Simulation summary

We ran r²SCAN on HSE06 geometries on a Sc–vacancy defect pair (Sc_Al–v_N) in wurtzite AlN (P6_3mc) (charge +2, spin 1/2, about Cs symmetry, nucleus: Al with 3 N at 1.82 to 1.84 Å, 3.25 Å from the atom with the most spin, mean of 2 alike) and found that its e²qQ/h of ²⁷Al is 22.4 MHz and its site spin magnetisation (Voronoi-cell integration) is 0.207 electrons.